First-principles data

r2SCAN+rVV10 predicts that the band of the Si-H stretch of SiH2 bonded to Cl and Si (2 modes per cell) at the reacting site after the step SiH3Cl(g) → SiH2Cl* + H* (at the two atoms of one dimer (bare Si and bare Si)) on pristine Si(001)(2×1) (2.4 nm² cell) (remark: the product may have lower forms) has an average length of the bonds undergoing the stretching vibration of 1.483 Å and an axial component of the bond's Cartesian interatomic force constant of 16.8 eV/Å².